Relaxed structures from a DFT study of As on Ga's site at the Ga core of the 90° Shockley partial in GaP (F-43m)

They can include metastable forms and reference structures, such as a clean host or a free molecule. Learned potentials proposed many of the starting structures, and made any amorphous part.

The defect in the dipole's cell (AsGa287P288), relaxed in r2SCAN:
576
Lattice="18.8726 -18.9398 0.0166 21.1277 18.9398 -0.0294 0 0 15.4207" pbc="T T T"
Ga 23.952 -12.202 0.005
P 17.277 -9.854 0.006
P 23.925 -9.851 0.005
P 10.557 -9.848 0.009
Ga 19.509 -9.073 0.007
Ga 26.138 -9.076 0.002
P 19.545 -6.708 0.01
P 26.156 -6.722 0.008
Ga 28.371 -5.966 0.025
Ga 15.1 -5.896 0.003
Ga 21.774 -5.922 0.008
P 21.897 -3.555 0.007
P 28.43 -3.599 0.016
P 15.228 -3.535 0.002
Ga 17.498 -2.754 0.008
Ga 24.126 -2.758 -0.003
P 17.837 -0.405 0.012
Ga 20.068 0.403 -0.007
P 34.077 2.719 -0.005
P 7.365 2.783 0.015
P 20.344 2.76 0.005
P 13.846 2.894 0.03
Ga 16.033 3.614 0.023
Ga 22.582 3.564 -0.003
P 22.688 5.926 -0.001
P 29.431 5.869 0.027
P 16.087 5.958 0.018
Ga 11.688 6.726 -0.001
Ga 18.291 6.728 0.006
Ga 24.927 6.71 -0.001
Ga 31.676 6.698 -0.009
P 11.673 9.061 0.002
P 18.303 9.082 0.005
P 24.959 9.077 -0.008
Ga 13.882 9.82 0.034
Ga 20.512 9.876 -0.007
Ga 27.194 9.874 0
P 20.468 12.237 -0.016
P 27.167 12.245 -0.02
Ga 16.046 12.951 -0.007
Ga 22.684 13.031 -0.024
Ga 7.615 0.411 0.08
Ga 29.415 3.48 0.083
P 13.85 12.166 0.071
Ga 30.648 -2.892 0.219
Ga 13.396 0.597 0.266
P 31.245 -0.601 0.734
Ga 11.194 0.596 1.387
P 33.312 -0.593 1.635
P 11.784 -3.432 1.805
P 16.323 -16.166 1.922
Ga 18.543 -15.37 1.924
P 18.429 -13.012 1.928
P 25.046 -12.98 1.925
Ga 13.913 -12.246 1.932
Ga 20.649 -12.227 1.931
P 13.909 -9.86 1.929
P 20.614 -9.866 1.932
P 27.218 -9.852 1.93
Ga 16.156 -9.065 1.936
Ga 22.829 -9.078 1.936
Ga 29.44 -9.136 1.94
Ga 9.439 -9.02 1.941
P 29.428 -6.803 1.942
P 16.195 -6.693 1.943
P 22.857 -6.719 1.935
P 9.45 -6.623 1.923
Ga 18.444 -5.915 1.94
Ga 25.072 -5.942 1.933
Ga 11.713 -5.817 1.878
P 25.164 -3.579 1.927
P 4.823 -3.525 1.928
P 18.572 -3.549 1.947
Ga 33.741 -2.914 1.927
Ga 20.821 -2.754 1.933
Ga 27.376 -2.824 1.938
Ga 14.134 -2.695 1.916
P 27.701 -0.463 1.868
P 21.147 -0.399 1.915
Ga 4.446 0.409 1.943
Ga 23.41 0.405 1.862
Ga 37.756 0.414 1.866
P 4.079 2.766 1.909
P 10.573 2.845 1.866
P 17.061 2.761 1.948
P 23.701 2.758 1.914
Ga 32.836 3.441 1.924
Ga 25.98 3.525 1.918
Ga 6.249 3.615 1.909
Ga 19.271 3.558 1.939
Ga 12.736 3.682 1.927
P 32.792 5.845 1.91
P 19.369 5.92 1.934
P 26.057 5.9 1.921
P 12.775 6.007 1.943
Ga 14.991 6.723 1.945
Ga 21.586 6.72 1.928
Ga 8.369 6.752 1.899
P 21.616 9.083 1.923
P 28.335 9.072 1.929
Ga 17.192 9.85 1.934
Ga 23.842 9.878 1.919
P 17.148 12.204 1.929
P 23.811 12.244 1.908
Ga 19.346 13.008 1.913
Ga 26.04 13.05 1.911
P 19.231 15.367 1.894
Ga 21.426 16.174 1.884
P 21.116 18.536 1.856
Ga 31.623 -6.052 2.041
Ga 7.058 -2.684 1.959
P 14.65 -0.381 2.002
Ga 16.846 0.397 1.968
Ga 28.311 6.681 1.958
P 14.989 9.065 1.956
P 6.726 -0.333 2.085
P 30.489 2.656 2.06
P 31.579 -3.714 2.168
Ga 29.855 0.366 2.37
P 11.34 -0.352 3.583
P 36.58 -0.413 3.727
Ga 26.597 0.384 3.748
Ga 34.29 0.391 3.694
P 12.815 -6.631 3.838
Ga 3.625 -2.763 3.844
Ga 10.757 -2.645 3.778
P 3.278 -0.406 3.809
P 24.391 -0.412 3.826
Ga 1.054 0.403 3.807
P 34.046 2.742 3.829
P 13.757 2.764 3.838
P 7.292 2.889 3.847
Ga 22.596 3.558 3.848
Ga 36.296 3.557 3.813
Ga 9.485 3.665 3.799
P 22.7 5.925 3.85
P 9.472 6.002 3.814
Ga 24.939 6.717 3.847
Ga 31.678 6.683 3.847
P 24.977 9.091 3.842
Ga 27.217 9.906 3.849
P 20.452 12.217 3.841
P 27.217 12.293 3.834
Ga 22.665 13.012 3.833
P 22.543 15.371 3.816
Ga 18.114 16.172 3.811
P 19.646 -16.174 3.85
Ga 21.855 -15.381 3.858
P 15.067 -13.018 3.855
P 21.745 -13.024 3.859
Ga 17.304 -12.227 3.855
Ga 23.949 -12.233 3.867
P 10.559 -9.862 3.863
P 17.278 -9.862 3.86
P 23.909 -9.881 3.865
Ga 19.511 -9.079 3.862
Ga 26.115 -9.112 3.861
Ga 12.794 -9.023 3.852
P 26.114 -6.773 3.863
P 19.548 -6.716 3.864
Ga 28.334 -6.09 3.868
Ga 15.082 -5.872 3.871
Ga 21.775 -5.928 3.865
Ga 8.337 -5.771 3.858
P 28.325 -3.769 3.853
P 21.893 -3.564 3.86
P 34.83 -3.618 3.868
P 15.182 -3.502 3.887
P 8.358 -3.36 3.851
Ga 24.116 -2.771 3.852
Ga 17.474 -2.74 3.875
P 17.834 -0.392 3.931
Ga 13.55 0.384 3.92
Ga 20.088 0.401 3.876
P 27.075 2.715 3.87
P 20.358 2.759 3.862
Ga 15.962 3.546 3.865
P 16.052 5.907 3.87
P 29.426 5.862 3.912
Ga 11.676 6.748 3.866
Ga 18.262 6.695 3.86
P 11.666 9.082 3.867
P 18.286 9.053 3.857
Ga 13.886 9.806 3.891
Ga 20.495 9.857 3.85
P 13.864 12.142 3.926
Ga 16.044 12.964 3.862
Ga 29.401 3.472 3.979
Ga 30.441 -2.921 4.099
Ga 7.742 0.582 4.061
P 29.874 -0.613 4.641
Ga 9.939 0.573 5.196
P 27.8 -0.607 5.514
Ga 7.009 -2.7 5.749
P 33.416 -0.462 5.677
P 6.46 -0.391 5.748
Ga 37.693 0.401 5.665
P 10.526 2.819 5.703
P 19.214 15.366 5.744
Ga 21.407 16.172 5.737
P 21.061 18.532 5.674
P 16.293 -16.175 5.771
Ga 18.522 -15.38 5.777
P 18.418 -13.019 5.786
P 25.042 -12.992 5.805
Ga 13.946 -12.208 5.785
Ga 20.642 -12.237 5.79
P 20.607 -9.875 5.793
P 27.219 -9.865 5.788
P 13.924 -9.835 5.778
Ga 16.168 -9.057 5.786
Ga 22.826 -9.099 5.8
Ga 29.433 -9.121 5.812
Ga 9.44 -9.028 5.79
P 29.427 -6.784 5.816
P 16.206 -6.692 5.787
P 22.847 -6.738 5.797
P 9.448 -6.637 5.784
Ga 25.059 -5.969 5.793
Ga 18.452 -5.915 5.791
Ga 11.703 -5.815 5.782
P 4.789 -3.558 5.763
P 18.581 -3.554 5.792
P 25.131 -3.614 5.789
P 11.756 -3.425 5.789
Ga 27.339 -2.916 5.764
Ga 20.827 -2.758 5.789
Ga 33.725 -2.828 5.782
Ga 14.079 -2.677 5.835
P 21.155 -0.405 5.798
Ga 4.271 0.386 5.772
Ga 23.384 0.415 5.773
P 4.063 2.759 5.769
P 17.03 2.755 5.798
P 23.686 2.766 5.783
Ga 19.256 3.545 5.785
Ga 32.918 3.549 5.796
Ga 6.243 3.601 5.795
Ga 12.727 3.573 5.768
Ga 25.948 3.552 5.774
P 12.755 5.929 5.777
P 19.36 5.909 5.786
P 26.046 5.917 5.782
P 32.841 5.916 5.774
Ga 8.371 6.73 5.755
Ga 14.964 6.692 5.798
Ga 21.581 6.706 5.777
Ga 28.297 6.702 5.813
P 14.977 9.041 5.814
P 21.609 9.069 5.775
P 28.329 9.083 5.784
Ga 17.182 9.827 5.785
Ga 23.835 9.86 5.77
P 17.145 12.179 5.779
P 23.796 12.223 5.759
Ga 19.336 13.004 5.765
Ga 26.022 13.026 5.755
Ga 31.632 -6.045 5.867
P 31.599 -3.703 5.946
Ga 16.687 0.402 5.854
P 30.684 2.706 5.921
P 14.393 -0.326 5.976
Ga 31.281 0.41 6.222
P 9.751 -0.374 7.404
Ga 10.385 -2.658 7.619
P 24.545 -0.41 7.637
P 36.727 -0.42 7.64
Ga 26.849 0.389 7.583
Ga 34.525 0.374 7.561
Ga 9.484 3.618 7.636
P 19.63 -16.179 7.702
Ga 21.844 -15.388 7.71
P 15.07 -13.009 7.715
P 21.749 -13.026 7.717
Ga 17.305 -12.22 7.716
Ga 23.96 -12.242 7.743
P 10.557 -9.851 7.724
P 17.276 -9.855 7.718
P 23.928 -9.879 7.731
Ga 19.508 -9.073 7.72
Ga 26.136 -9.087 7.717
Ga 12.799 -9.039 7.71
P 12.836 -6.66 7.695
P 19.545 -6.709 7.723
P 26.156 -6.729 7.721
Ga 28.371 -5.969 7.737
Ga 8.257 -5.875 7.705
Ga 15.098 -5.895 7.718
Ga 21.774 -5.923 7.722
P 21.898 -3.556 7.719
P 28.434 -3.6 7.728
P 34.823 -3.647 7.697
P 8.162 -3.523 7.688
P 15.223 -3.535 7.721
Ga 3.626 -2.766 7.695
Ga 17.494 -2.756 7.722
Ga 24.126 -2.758 7.71
P 3.179 -0.428 7.665
P 17.831 -0.406 7.734
Ga 7.506 0.334 7.688
Ga 0.974 0.391 7.656
Ga 20.063 0.402 7.708
P 7.338 2.732 7.679
P 27.113 2.735 7.676
P 34.075 2.718 7.706
P 20.341 2.757 7.716
P 13.813 2.878 7.722
Ga 16.005 3.602 7.724
Ga 22.58 3.561 7.708
Ga 36.302 3.567 7.687
P 16.074 5.945 7.726
P 22.685 5.921 7.709
P 29.432 5.869 7.738
P 9.461 5.959 7.673
Ga 11.672 6.706 7.7
Ga 18.278 6.717 7.714
Ga 24.924 6.704 7.71
Ga 31.677 6.696 7.704
P 11.666 9.045 7.708
P 18.292 9.07 7.715
P 24.954 9.069 7.703
Ga 13.874 9.81 7.742
Ga 20.5 9.862 7.702
Ga 27.189 9.867 7.71
P 20.451 12.221 7.693
P 27.156 12.233 7.692
Ga 16.042 12.944 7.702
Ga 22.663 13.012 7.685
P 22.539 15.369 7.665
Ga 18.113 16.151 7.678
Ga 29.416 3.479 7.794
P 13.846 12.157 7.78
Ga 30.653 -2.894 7.931
Ga 13.364 0.581 7.971
P 31.254 -0.6 8.451
Ga 11.125 0.587 9.037
P 33.32 -0.598 9.344
P 11.757 -3.398 9.513
Ga 4.32 0.351 9.547
P 10.563 2.844 9.549
P 16.317 -16.169 9.634
Ga 18.537 -15.373 9.634
P 18.427 -13.014 9.641
Ga 13.913 -12.246 9.644
Ga 20.646 -12.229 9.64
P 13.908 -9.86 9.641
P 20.614 -9.869 9.644
P 27.215 -9.884 9.638
Ga 29.434 -9.152 9.647
Ga 16.154 -9.066 9.648
Ga 22.831 -9.085 9.649
P 22.858 -6.724 9.647
P 9.445 -6.618 9.633
Ga 25.072 -5.944 9.644
Ga 11.702 -5.791 9.589
P 4.78 -3.557 9.63
P 25.165 -3.581 9.637
Ga 33.743 -2.921 9.638
Ga 20.819 -2.752 9.643
Ga 27.377 -2.825 9.648
Ga 6.976 -2.653 9.59
Ga 14.114 -2.69 9.627
P 27.703 -0.464 9.577
P 6.505 -0.376 9.601
P 21.146 -0.398 9.627
Ga 23.409 0.405 9.573
Ga 37.741 0.41 9.587
P 4.059 2.724 9.611
P 23.701 2.759 9.625
Ga 32.836 3.44 9.635
Ga 6.269 3.469 9.625
Ga 25.98 3.526 9.629
Ga 19.26 3.554 9.646
Ga 12.729 3.676 9.627
P 32.792 5.844 9.623
P 19.362 5.914 9.642
P 26.056 5.9 9.632
P 12.769 6.001 9.647
Ga 8.363 6.713 9.599
Ga 21.58 6.712 9.637
P 21.607 9.073 9.632
P 28.334 9.073 9.64
Ga 17.187 9.845 9.644
Ga 23.831 9.865 9.628
P 17.143 12.199 9.64
P 23.792 12.225 9.616
Ga 19.34 13.002 9.624
Ga 26.016 13.032 9.619
P 19.222 15.361 9.606
Ga 21.415 16.169 9.595
P 21.089 18.53 9.586
P 25.061 -13.082 9.659
Ga 9.438 -9.015 9.653
P 29.426 -6.815 9.651
P 16.194 -6.693 9.656
Ga 18.442 -5.915 9.651
P 18.571 -3.55 9.659
P 14.614 -0.374 9.721
Ga 16.819 0.397 9.683
P 17.046 2.759 9.651
Ga 14.985 6.718 9.653
Ga 28.311 6.682 9.669
P 14.985 9.06 9.665
Ga 31.621 -6.06 9.751
P 30.488 2.657 9.772
P 31.58 -3.72 9.879
Ga 29.855 0.366 10.081
P 11.251 -0.296 11.314
Ga 34.291 0.389 11.418
Ga 21.855 -15.383 11.548
P 12.81 -6.622 11.544
P 8.331 -3.326 11.508
Ga 3.624 -2.766 11.549
Ga 10.723 -2.609 11.49
P 3.283 -0.41 11.519
P 24.393 -0.411 11.535
P 36.585 -0.412 11.457
Ga 1.06 0.399 11.524
Ga 26.599 0.385 11.457
P 34.047 2.74 11.541
P 13.752 2.777 11.549
Ga 36.297 3.555 11.525
Ga 9.549 3.655 11.515
P 9.475 5.989 11.526
P 27.215 12.298 11.539
Ga 22.665 13.012 11.541
P 22.542 15.371 11.527
Ga 18.116 16.172 11.526
P 19.647 -16.178 11.56
P 15.067 -13.02 11.566
P 21.747 -13.028 11.566
Ga 23.958 -12.257 11.566
Ga 17.303 -12.228 11.566
P 10.557 -9.857 11.574
P 17.278 -9.863 11.57
P 23.914 -9.9 11.571
Ga 19.509 -9.079 11.57
Ga 26.117 -9.123 11.566
Ga 12.791 -9.016 11.561
P 26.115 -6.781 11.571
P 19.548 -6.716 11.573
Ga 28.334 -6.095 11.577
Ga 15.079 -5.868 11.58
Ga 21.773 -5.924 11.571
Ga 8.327 -5.745 11.556
P 28.325 -3.773 11.562
P 21.893 -3.562 11.567
P 34.832 -3.618 11.583
P 15.177 -3.498 11.594
Ga 24.116 -2.77 11.56
Ga 17.47 -2.738 11.584
P 17.825 -0.39 11.638
Ga 13.497 0.4 11.629
Ga 20.083 0.402 11.584
P 27.075 2.716 11.581
P 7.373 2.797 11.639
P 20.353 2.76 11.568
Ga 15.962 3.548 11.573
Ga 22.593 3.559 11.557
P 16.052 5.91 11.579
P 22.699 5.925 11.559
P 29.426 5.864 11.622
Ga 11.683 6.745 11.574
Ga 18.263 6.696 11.569
Ga 24.938 6.718 11.557
Ga 31.677 6.686 11.559
P 11.665 9.079 11.576
P 18.286 9.055 11.568
P 24.976 9.093 11.552
Ga 13.886 9.804 11.6
Ga 20.495 9.857 11.56
Ga 27.217 9.91 11.559
P 13.864 12.14 11.637
P 20.452 12.218 11.552
Ga 16.044 12.963 11.574
Ga 29.4 3.474 11.69
Ga 30.44 -2.924 11.81
As 7.979 0.556 11.899
P 29.872 -0.615 12.348
Ga 10.112 0.691 13.145
P 27.8 -0.608 13.222
Ga 7.055 -2.689 13.435
P 33.41 -0.462 13.394
Ga 4.338 0.429 13.428
Ga 37.721 0.403 13.395
P 21.109 18.542 13.418
P 16.3 -16.174 13.484
Ga 18.529 -15.38 13.486
P 18.42 -13.019 13.496
P 25.055 -13 13.509
Ga 13.946 -12.208 13.493
Ga 20.642 -12.237 13.495
P 20.607 -9.875 13.499
P 27.223 -9.865 13.497
P 13.925 -9.835 13.484
Ga 16.168 -9.057 13.495
Ga 22.823 -9.092 13.495
Ga 29.437 -9.12 13.522
Ga 9.437 -9.016 13.498
P 29.427 -6.783 13.526
P 16.207 -6.692 13.494
P 22.846 -6.733 13.499
P 9.443 -6.617 13.486
Ga 25.06 -5.969 13.498
Ga 18.452 -5.915 13.499
Ga 11.702 -5.806 13.488
P 18.582 -3.554 13.498
P 25.131 -3.614 13.496
P 4.819 -3.525 13.47
P 11.753 -3.414 13.487
Ga 27.339 -2.917 13.472
Ga 20.828 -2.756 13.497
Ga 33.724 -2.828 13.495
Ga 14.079 -2.669 13.542
P 21.157 -0.403 13.503
P 6.585 -0.322 13.531
Ga 23.385 0.416 13.48
P 4.077 2.782 13.469
P 17.032 2.76 13.507
P 23.685 2.768 13.492
P 10.605 2.93 13.461
Ga 19.259 3.548 13.494
Ga 32.918 3.548 13.507
Ga 6.264 3.593 13.541
Ga 12.806 3.633 13.501
Ga 25.948 3.554 13.483
P 19.364 5.914 13.496
P 26.046 5.92 13.492
P 32.841 5.916 13.484
P 12.781 5.973 13.493
Ga 8.382 6.732 13.468
Ga 14.989 6.719 13.511
Ga 21.585 6.712 13.487
Ga 28.298 6.706 13.524
P 14.99 9.061 13.526
P 21.617 9.078 13.485
P 28.329 9.088 13.494
Ga 17.195 9.841 13.496
Ga 23.843 9.873 13.479
P 17.155 12.191 13.491
P 23.811 12.241 13.467
Ga 19.346 13.013 13.477
Ga 26.041 13.047 13.463
P 19.228 15.376 13.458
Ga 21.424 16.179 13.452
Ga 31.633 -6.044 13.577
Ga 16.68 0.407 13.559
P 30.683 2.707 13.63
P 31.598 -3.703 13.657
P 14.38 -0.316 13.675
Ga 31.273 0.41 13.933
P 9.821 -0.38 15.214
Ga 10.424 -2.685 15.349
P 24.545 -0.41 15.346
Ga 26.85 0.388 15.293
Ga 34.523 0.375 15.276
P 19.647 -16.175 15.413
Ga 21.852 -15.379 15.422
P 15.071 -13.008 15.424
P 21.753 -13.017 15.423
Ga 17.306 -12.219 15.426
Ga 12.801 -9.042 15.416
P 12.839 -6.665 15.396
Ga 8.266 -5.863 15.418
P 34.826 -3.641 15.409
P 8.181 -3.498 15.406
Ga 3.667 -2.745 15.409
P 3.355 -0.385 15.407
P 36.728 -0.418 15.352
Ga 1.08 0.401 15.387
P 27.112 2.735 15.385
Ga 36.305 3.568 15.397
Ga 9.517 3.664 15.39
P 9.472 5.995 15.399
P 22.573 15.392 15.379
Ga 18.117 16.154 15.389
